According to BEEF-vdW, a Ta substitutional on Ti in Cu3Ni4Ti (space group No. 69) (1 out of 4) has a N(E) within ~0.4 eV of EF of 0.608 states/eV per atom. At the r²SCAN+SOC level, a W substitutional on Zr in Si2Ta2Zr (space group No. 127) (1 out of 6) shows a N(E) within ~0.4 eV of EF of 0.386 states/eV per atom.